Simulation summary

## a-Si₃N₄ surface at coverages of 4.3 nm⁻² for NH₂ and 4.3 nm⁻² for NH, etch step (*N)SiF3 + H2O(g) → *NH + SiF3(OH)(g) (H2O breaking the last Si-N back bond; once the site has reacted with 2 HF; the site also has a dative bond to *NH2), at the Si that starts bonded to F at 1.61, F at 1.61, F at 1.63, N at 1.73 and N at 2.15 Å, whose 1.73 Å bond breaks, 1.16 nm² cell
transition-state theory on rev-vdW-DF2//r²SCAN+rVV10 results
remark: r2SCAN+rVV10 missed its lab check on barriers; its edge-sharing tetrahedra may be unusually reactive; one patch of a glass that a learned potential made; one site of one small amorphous model; the surface is metastable, as it has a lower form
log₁₀[r(1 Torr, 25 °C)/s⁻¹] for reaction from the gas phase (r per free site): -10.8
log₁₀[r(1 Torr, 250 °C)/s⁻¹] for reaction from the gas phase (r per free site): -5.7
log₁₀[r(1 Torr, 600 °C)/s⁻¹] for reaction from the gas phase (r per free site): -2.8
log10(k/s⁻¹) for barrier crossing from the adsorbed state at 25 °C: -6.9
log10(k/s⁻¹) for barrier crossing from the adsorbed state at 250 °C: 0.7
log10(k/s⁻¹) for barrier crossing from the adsorbed state at 600 °C: 4.7

## InGaZnO4 (space group P2/m), Al on Ga's site next to interstitial H, Ga and Zn ordered in rows, charge +1, C1 but nearly Cs symmetry, local vibrational mode: the highest of 4, mainly a stretch of O-H
r2SCAN meta-GGA results
change in harmonic wavenumber upon deuteration at the defect's H site: -1004.0 cm⁻¹
harmonic isotopic frequency ratio ω_H/ωD (D substituted for the H atom of the defect): 1.377
Δω_harm (¹⁶O → ¹⁸O at an O site 0.97 Å from the defect H): -10.8 cm⁻¹

## amorphous In-Ga oxide (In:Ga = 3:1), In atom (bonded to 6 O at 2.09 to 2.28 Å), defect-free, quenched sample 1
LAK on r²SCAN geometries results
remark: such values missed their lab check, which had only other elements; a learned potential made the glass; the sign means little, as η is near 1
¹¹⁵In nuclear quadrupole coupling constant (C_Q): -134 MHz

## B–F cleavage of [BF₃-F]⁻(aq) by OH⁻(aq), 3 further explicit waters, etchant at 1 mol/L, direct path with no adduct
ωB97M-V/SMD//B3LYP-D4 results
remark: this method missed its lab check; the change with temperature is unreliable; continuum solvation is poor at so high a charge
largest free energy barrier at 80 °C measured from the reactants or any preceding minimum: 198.5 kJ mol⁻¹
log10 of the reaction rate per bond in 1/s from the Eyring equation at 80 °C with 1 M etchant: -16.5

## one Mo adatom at the triangular-microfaceted B step of the Ir(111) surface
r²SCAN+rVV10 results
remark: the program warned about an electronic state
dNN(Ir) at the step foot: 2.49 Å
Bader atomic charge at the step foot: 0.93 e
magnitude of the Hirshfeld spin moment at the step's foot: 0.00 μ_B

## gas-phase reaction AlH3(AsH3) → AlH3 + AsH3
PBE0-D3(BJ) results
remark: this method missed its lab check
bond-breaking enthalpy at 298 K: 53.9 kJ mol⁻¹
reaction entropy at 298 K and 1 bar: 120 J/(mol K)

## fluorine-terminated m-ZrO₂(-111) with a F surface density of 18.0 nm⁻², reaction Zr* + NH3(g) → Zr(NH3)* at a top Zr atom (originally bonded to already come out onto the surface, 6.4 Å from its site, and has 6 F), in a rebuilt form of the surface, 1.33 nm² cell
HSE06-D3(BJ)//r²SCAN+rVV10 results
remark: not checked against measurements; includes a rearrangement of the surface; the surface has many rebuilt forms, and lower ones may exist; the surface is metastable, as it has a lower form
ΔE_rxn for the ligand-uptake step: -1.28 eV

## CsCl-type RuSi(110) / NaCl-type TiN(111) (7 atomic planes, N-terminated) / CsCl-type RuSi(110) junction, listed from the bottom up, matched at 7:11:7 surface cells, strained by up to 2.6%, each crystal's close-packed rows turned from the last one's by 17° then 17°
DFT (PBEsol) results
remark: the same calculation in r2SCAN missed its lab check; an idealized interface
work of adhesion (between the lower RuSi and the TiN): 2.00 J/m²
work of adhesion between TiN and upper RuSi: 1.93 J m⁻²

## Ni₃Mg₂Si Laves phase, averaged over orientations, single crystal with fully diffuse surfaces
RPBE + a Boltzmann size-effect model results
remark: not checked against measurements; its bulk resistivity comes from a calculation that missed its lab check
295 K resistivity of a square nanowire, 5 nm × 5 nm cross-section: 72.4 micro-ohm cm
295 K resistivity of a square nanowire, 10 nm × 10 nm cross-section: 46.3 micro-ohm cm
295 K resistivity of a square nanowire, 20 nm × 20 nm cross-section: 32.8 micro-ohm cm
295 K resistivity of a square nanowire, 50 nm × 50 nm cross-section: 24.8 micro-ohm cm

## the aqueous cleavage of the Si-Si bond of Si(BH3⁻)(SiH3)(OH)-SiH3 (a cluster model of silicon with boron) by HF, 3 further explicit waters, etchant at 1 mol/L, direct path with no adduct
r²SCAN-D4/SMD//B3LYP-D4 results
remark: this method missed its lab check; in ωB97M-V/SMD it lies below a neighboring minimum, so is no barrier from that side
Gibbs free energy change from the isolated reactants to the second transition state (involving 2 H transfers) at 25 °C: 49.1 kJ mol⁻¹

## single neon atom on a pristine suspended graphene membrane
transition-state theory on HSE06-D3(BJ) on r²SCAN+rVV10 geometries results
remark: not checked against measurements; bonds of the sheet break open; rough, by a factor of ten or more; no tunnelling
log10(k/s⁻¹) for crossing the permeation barrier, per pore, from the gas at 1 bar and 25 °C: -270.0
log10(k/s⁻¹) for crossing the permeation barrier, per pore, from the gas at 1 bar and 400 °C: -116.3

## perovskite SrTiO3 with 4 Ca for Sr in 8 formula units, one quasi-random cell, (001) film at +1% biaxial strain, space group Pm
DFT (PBEsol) results
remark: not checked against measurements; the perovskite cell's tilts and polarity may come from its cation order; for one orientation of the dopants
ΔE_strain relative to the unstrained structure: 7.6 meV per formula unit